With r2SCAN+rVV10, we obtain for CeSe2Br2 (space group C2/m) (at 300 K) a cubic anharmonic force as a percentage of the harmonic force at classical thermal displacements of 21, a percentage share of four-phonon interactions in the scattering of heat-conducting phonons of 21 and a percentage of lattice thermal conductivity from wave-like tunnelling of 13.
With DFT-r2SCAN, we obtain for CuCrHfS4 (space group Imma) (at 600 K) a cubic anharmonic force as a percentage of the harmonic force at classical thermal displacements of 26, a percentage share of four-phonon interactions in the scattering of heat-conducting phonons of 16 and a percentage of lattice thermal conductivity from wave-like tunnelling of 7.